{"formula": "CuGd2CsSe3S", "sg": "No. 63", "xc": "r2SCAN+rVV10", "field gradient Vzz (S) [×10²¹ V/m²]": 6.05, "field gradient's asymmetry (S)": 0.01, "quadrupole coupling size (S) [MHz]": 10.2, "highest NQR line (S) [MHz]": 5.08}
{"formula": "Al5Ir2Sr", "sg": "No. 71", "xc": "DFT-r2SCAN", "mean Bader charge (Sr) [e]": 1.38, "mean Bader charge (Ir) [e]": -4.56, "mean Bader charge (Al) [e]": 1.55}
{"formula": "Au2Pd2Sc", "sg": "No. 12", "xc": "DFT-r2SCAN", "wavelength (dip in reflectance) [nm]": 690, "reflectance (dip in reflectance) [%]": 47}
{"formula": "CaK2Cl4", "sg": "No. 55", "xc": "r2SCAN+rVV10", "mean Bader charge (K) [e]": 0.86, "mean Bader charge (Ca) [e]": 1.60, "mean Bader charge (Cl) [e]": -0.83}